When the aqueous-phase hydrolysis of the Si-O linkage by water in the Si(OH)2F-OSiH3 cluster representing SiO2 (microsolvated by 3 additional waters, in pure water, associative channel) is calculated with LC-ωPBE-D3(BJ)/SMD//B3LYP-D4 (remark: this method missed its lab check; the change with temperature is unreliable), the log10(k_Eyring/s⁻¹) per bond at 80 °C in pure water is 3.3 and the log10(k_Eyring/s⁻¹) per bond at 160 °C in pure water is 3.5.

When an O atom (bonded to H and O, and to Hf of the surface; donating an H bond to O) of intact adsorbed H2O2 on a-HfO2 functionalized with OH at 6.7 groups/nm² (θ = 0.84 nm⁻²) is calculated with r2SCAN+rVV10 (remark: one small patch, and a learned potential made the glass), the O-H bond distance is 1.02 Å, the bonded O–O distance is 1.46 Å, the adsorbate–surface O–Hf bond length is 2.38 Å, the H···A contact length of the donated hydrogen bond (A = O) is 1.58 Å and the height h above the top non-H atom of the adsorbate-free slab is -0.9 Å.

We ran DD-PBE0 on r2SCAN+rVV10 geometries on rutile TiO2 with 1 Mg for Ti and 2 Ta for Ti in 16 formula units (lowest arrangement found, stress-free, space group Cm) (remark: not checked against measurements; the rutile cell can't hold a distortion that may lower it) and found that its calculated bandgap is 3.12 eV.

We ran PBE0-D3(BJ)//ωB97X-D3(BJ) on O⁻ production by DEA to gas-phase SiOI2 with SiI2 as the neutral fragment (remark: not checked against measurements) and found that its 0 K thermochemical limit for the reaction is 3.99 eV.